Calculated properties

GaSb in F-43m, Ga vacancy at the Sb core of the 30° Shockley partial, Burgers vector 1/6⟨112⟩, line along ⟨110⟩, glide plane (111), core structure: glide set, with its core atoms paired along the line, one defect per 17.3 Å of line by r²SCAN => distance from the dislocation core center to the most stable site, q = -2 2.4 angstrom, excess Voronoi cell volume in the defect-free core at its preferred segregation site (charge state -2) 7.0 %
SiHI2 on Si-terminated tetragonal MoSi2(112) in the presence of preadsorbed iodine (5.6 × 10¹⁴ atoms/cm²), lateral cell area: 1.24 nm² by r²SCAN+rVV10//rev-vdW-DF2 (remark: the same calculation in rev-vdW-DF2 missed its lab check on clean surfaces; the surface itself rearranges; the layer rearranges into a higher form than its reference, and a lower one may exist; the search may have missed a lower arrangement of the layer) => ΔE_f (vs. HI(g), SiH4(g), H2(g)) -1.56 eV
β-Si3N4(0001) with 6.0 NH2 and 6.0 NH per nm², band of the wag of BH2 bonded to B and N (mixed with the twist of BH2 bonded to B and N; the higher in wavenumber of 2 such; one mode per cell) at the reacting site after the step N-H* + B2H6 → N-B2H5* + H2, 1.5 nm² cell by GGA-PBEsol (remark: such values missed their lab check in r2SCAN+rVV10; the product may have lower forms) => ν̃_harm 1052 cm⁻¹
(101)-oriented α-cristobalite SiO2 with 4.9 × 10¹⁴ surface F atoms/cm², C atom (bonded to 3 H and N; C-N 1.48 Å) of intact adsorbed Hf(NEtMe)4, coverage 0.61 × 10¹⁴ cm⁻² by r²SCAN+rVV10 => bond distance R(C–H) 1.09 angstrom, height h above the top non-H atom of the adsorbate-free slab 0.7 angstrom
outward diffusion of N at the Ti(0001) surface, 1.9 N atoms/nm², from its most stable site up to 2.15 Å deep to that on the surface by BEEF-vdW + harmonic transition-state theory on rescaled rev-vdW-DF2 geometries and vibrations (remark: the same calculation in rev-vdW-DF2 missed its lab check; magnetic, but relaxed without spin) => base-10 logarithm of the rate constant in s⁻¹ at 200 °C 2.0, base-10 logarithm of the rate constant in s⁻¹ at 300 °C 3.9, base-10 logarithm of the rate constant in s⁻¹ at 400 °C 5.3
amorphous oxide with a metal composition of In:Ga:Zn = 3:1:1, O atom (bonded to 2 In and 2 Zn; 3.25 Å from the defect) at interstitial H (charge +1; as a hydroxyl; nearest metals In at 2.5 Å, Ga at 2.6 Å, Zn at 2.6 Å, In at 2.6 Å and In at 2.7 Å) by r²SCAN (remark: such values missed their lab check; a learned potential made the glass) => nuclear quadrupole coupling constant C_Q of ¹⁷O 2.45 MHz, electric-field-gradient (EFG) asymmetry η 0.19
zinc-blende AlP, tellurium-for-phosphorus substitution by r²SCAN with HSE06 band edges (remark: a further charge may be stable; this method missed its lab check) => highest stable defect charge state 1 e, lower limit of the stable charge states 0.00 e
OH⁻-induced Si–Si cleavage of SiF3-Si(OH)3 in water (cluster model for Si), 3 additional explicit water molecules, 1 M etchant, associative mechanism by PBE0-D3(BJ)/SMD//B3LYP-D4 (remark: this method missed its lab check; the change with temperature is unreliable) => log₁₀(k_TST/s⁻¹) per bond (80 °C, [etchant] = 1 M) -0.8
the aqueous cleavage of the Si-O bond of Si(OSiH3)F2-OSiH3 (a cluster model of SiO2) by HF2⁻, 1 further explicit water, etchant at 1 mol/L, associative path by ωB97M-V/C-PCM//B3LYP-D4 (remark: this method missed its lab check; the change with temperature is unreliable; with so few waters the barrier may be far off) => log₁₀(k_TST/s⁻¹) per bond (80 °C, [etchant] = 1 M) 5.5
a-Al2O3 with OH coverage of 7.2 nm⁻², O atom (bonded to C and Si, and to Al of the surface) of intact adsorbed Si(OEt)4, coverage 0.45 × 10¹⁴ cm⁻² by r²SCAN ΔSCF on r²SCAN+rVV10 geometries (remark: its lab check passed, but had no case like this; one small patch, and a learned potential made the glass; the surface is metastable, as it has a lower form) => E_B(O 1s) (adsorbate-free surface E_vac = 0, calibrated to one experimental line) 538.61 eV, O 1s relative binding energy (substrate line set to zero) 2.58 eV, initial-state contribution to the O 1s core-level shift relative to the substrate peak 2.25 eV, relaxation contribution to the O 1s chemical shift with respect to the substrate peak 0.33 eV
gaseous MoCp(NH2)2, name: diamido(cyclopentadienyl)molybdenum by G0W0@ωB97X-D3(BJ)//ωB97X-D3(BJ) (remark: not checked against measurements; a ground state's spin is unsure) => E_B of occupied level 19 (numbered from the HOMO, degenerate levels grouped) 15.6 eV, E_B of occupied level 20 (numbered from the HOMO, degenerate levels grouped) 17.8 eV, E_B of occupied level 21 (numbered from the HOMO, degenerate levels grouped) 18.3 eV, E_B of occupied level 22 (numbered from the HOMO, degenerate levels grouped) 22.8 eV, E_B of occupied level 23 (numbered from the HOMO, degenerate levels grouped) 24.8 eV, E_B of occupied level 24 (numbered from the HOMO, degenerate levels grouped) 27.2 eV
SiO2 on the (0001) and (000-1) surfaces of 4H-SiC, Si atom (bonded to 3 C at 1.83 to 1.88 Å; 3.5 Å from the defect's centre; 0.9 Å into the 4H-SiC from the interface at the Si face (0001) of 4H-SiC) at a C dangling bond (backed by three Si, a C adatom over a second-layer C) with N in place of the C (charge -1; spin moment 1 μB; 0.3 Å into the amorphous SiO2 from the interface at the Si face (0001) of 4H-SiC) in a stack by r²SCAN ΔSCF on HSE06 geometries (remark: atoms' shifts narrowly missed their lab check; one small model of the interface; the mean of any spin-split line; its carriers may lie in a trap of the stack's own; atoms move off their sites; the frozen core made Si's shifts 12% too large in test molecules) => Si 2p core-level shift (CLS) referenced to the same atom in the defect-free cell -0.92 eV